First-principles data

formula; system; functional; remark; result
hydroxylated monoclinic HfO2(-111), with 2.3 terminal OH and 2.3 bridging OH per nm²; "surface Hf atom (bonded to 6 O, and to O of the adsorbate; 1.8 Å below the adsorbate-free surface's top heavy atom) beside intact adsorbed tBuCOOH, coverage 0.76 per nm²"; r2SCAN ΔSCF on r2SCAN+rVV10 geometries; "its lab check passed, but had no case like this; at best metastable, as a reacted form is lower; less sure for a transition metal in a compound"; "ΔBE(Hf 4f7/2) vs. the substrate peak 0.21 eV; initial-state part of BE(Hf 4f7/2) − BE(substrate Hf 4f7/2) 0.16 eV; final-state relaxation term in BE(Hf 4f7/2) − BE(substrate Hf 4f7/2) 0.05 eV"
amorphous SiO2 with a surface OH density of 4.1 nm⁻²; "Hf atom (in C6H16HfN2; bonded to 2 N, and to 2 O of the surface) of the adsorbed product of the step O-H* + O-Hf(NEtMe)3* → (O)2Hf(NEtMe)2* + HNEtMe (earlier: Hf(NEtMe)4 binds at O-H and loses NEtMe as HNEtMe), coverage 0.69 × 10¹⁴ cm⁻²"; PBEsol ΔSCF on r2SCAN+rVV10 geometries; "not checked against measurements; one small patch, and a learned potential made the glass; the surface is metastable, as it has a lower form; the product may have lower forms; less sure for a transition metal in a compound"; ΔBE(Hf 4f7/2) vs. Hf bonded to 4 N in Hf(NEtMe)4(g) 1.35 eV
O-terminated TiN(111) (1 ML of O on the sites of the next N layer, with H on one third of the O atoms); Hf atom (bonded to 4 I, and to O of the surface) of intact adsorbed HfI4, coverage 1.08 × 10¹⁴ cm⁻²; RPBE ΔSCF on r2SCAN+rVV10 geometries; "not checked against measurements; an idealized termination; less sure for a transition metal in a compound"; Hf 4f7/2 chemical shift from hafnium bonded to 4 I in the free HfI4 molecule, vacuum-referenced by adding the adsorbate-free surface's work function -3.15 eV
NH2/NH-terminated a-Si3N4 (4.3 NH2 nm⁻², 4.3 NH nm⁻²); Hf atom (bonded to 4 I, and to 2 N of the surface) of intact adsorbed HfI4, coverage 0.86 × 10¹⁴ cm⁻²; r2SCAN ΔSCF on r2SCAN+rVV10 geometries; "not checked against measurements; one small patch, and a learned potential made the glass; the surface is metastable, as it has a lower form; at best metastable, as a reacted form is lower; less sure, as electrons probably drifted into a level that the hole pulls down; less sure for a transition metal in a compound"; "Hf 4f7/2 core-level shift with respect to Hf bound to 4 I atoms in gaseous HfI4 -2.41 eV; core-hole screening part of the Hf 4f7/2 CLS relative to Hf coordinated to 4 I in an isolated HfI4 molecule -0.99 eV"